{"compound": "monoclinic Li2Sn(OH)6·2H2O", "space_group": "P21/c, no. 14", "method": "r2SCAN+rVV10 shifted to the HSE06 gap", "refractive index at long wavelengths": 1.57, "electronic permittivity": 2.48, "refractive index at 589 nm": 1.59, "birefringence at long wavelengths": 0.017, "birefringence at 589 nm": 0.018, "Abbe number": 68}
{"compound": "La5AuSe8", "space_group": "I-4", "method": "r2SCAN+rVV10 shifted to the HSE06 gap", "refractive index at long wavelengths": 2.97, "electronic permittivity": 8.84, "refractive index at 589 nm": 3.79, "birefringence at long wavelengths": 0.143, "birefringence at 589 nm": 0.605, "onset of direct absorption at 1 per μm [eV]": 2.11}
{"compound": "rhombohedral SrPd(SO4)2", "space_group": "R-3, no. 148", "method": "r2SCAN shifted to the HSE06 gap", "refractive index at long wavelengths": 1.78, "electronic permittivity": 3.15, "refractive index at 589 nm": 1.81, "birefringence at long wavelengths": 0.008, "birefringence at 589 nm": 0.010, "Abbe number": 31}
{"compound": "monoclinic Ag3IF2", "space_group": "C2/m, no. 12", "method": "r2SCAN shifted to the HSE06 gap", "refractive index at long wavelengths": 2.09, "electronic permittivity": 4.35, "refractive index at 589 nm": 2.26, "birefringence at long wavelengths": 0.100, "birefringence at 589 nm": 0.095, "onset of direct absorption at 1 per μm [eV]": 2.24}
{"compound": "2H-LiNbSe2", "method": "r2SCAN shifted to the HSE06 gap", "refractive index at long wavelengths": 3.50, "electronic permittivity": 12.2, "refractive index at 589 nm": 4.87, "birefringence at long wavelengths": 0.771, "birefringence at 589 nm": 1.944, "onset of direct absorption at 1 per μm [eV]": 1.66}
{"compound": "Li2RuTeO6", "space_group": "Pnn2", "method": "r2SCAN shifted to the HSE06 gap", "refractive index at long wavelengths": 2.45, "electronic permittivity": 6.01, "refractive index at 589 nm": 2.51, "birefringence at long wavelengths": 0.722, "birefringence at 589 nm": 0.921, "onset of direct absorption at 1 per μm [eV]": 1.77}
{"compound": "TlLuMnSe3", "space_group": "Cmcm", "method": "r2SCAN+rVV10 shifted to the HSE06 gap", "refractive index at long wavelengths": 2.68, "electronic permittivity": 7.20, "refractive index at 589 nm": 2.95, "birefringence at long wavelengths": 0.092, "birefringence at 589 nm": 0.158, "onset of direct absorption at 1 per μm [eV]": 2.65}
{"compound": "rhombohedral YZnPS", "space_group": "R-3m, no. 166", "method": "r2SCAN+rVV10 shifted to the HSE06 gap", "refractive index at long wavelengths": 2.84, "electronic permittivity": 8.09, "refractive index at 589 nm": 3.15, "birefringence at long wavelengths": 0.153, "birefringence at 589 nm": 0.221, "onset of direct absorption at 1 per μm [eV]": 2.68}
{"compound": "monoclinic Li2TcF7", "space_group": "C2/c, no. 15", "method": "r2SCAN shifted to the HSE06 gap", "refractive index at long wavelengths": 1.59, "electronic permittivity": 2.52, "refractive index at 589 nm": 1.61, "birefringence at long wavelengths": 0.068, "birefringence at 589 nm": 0.072, "Abbe number": 38}
{"compound": "triclinic C8H24N6NiO4", "space_group": "P-1, no. 2", "method": "r2SCAN+rVV10 shifted to the HSE06 gap", "refractive index at long wavelengths": 1.62, "electronic permittivity": 2.62, "refractive index at 589 nm": 1.64, "birefringence at long wavelengths": 0.130, "birefringence at 589 nm": 0.139, "Abbe number": 44}
{"compound": "tetragonal Mn2ZrS4", "space_group": "P4122, no. 91", "method": "r2SCAN shifted to the HSE06 gap", "refractive index at long wavelengths": 2.74, "electronic permittivity": 7.50, "refractive index at 589 nm": 3.18, "birefringence at long wavelengths": 0.014, "birefringence at 589 nm": 0.035, "onset of direct absorption at 1 per μm [eV]": 1.72}
{"compound": "orthorhombic MnIn2Br4", "space_group": "Fddd, no. 70", "method": "r2SCAN+U+rVV10 shifted to the HSE06 gap", "refractive index at long wavelengths": 2.03, "electronic permittivity": 4.13, "refractive index at 589 nm": 2.14, "birefringence at long wavelengths": 0.088, "birefringence at 589 nm": 0.107, "Abbe number": 13}